Calculated properties

r2SCAN on HSE06 geometries gives a C substitutional complexed with a C interstitial defect (C_Si–C_i) in elemental silicon-I (charge -1, spin 1/2, about C2v symmetry, nucleus: Si with 4 Si at 2.34 to 2.36 Å, 3.43 Å from the atom with the most spin, mean of 4 alike) (remark: the isotropic part lacks core polarization) an isotropic ²⁹Si hyperfine coupling a of -33.3 MHz and an axial ²⁹Si hyperfine coupling b (A∥ = a + 2b) of -3.29 MHz.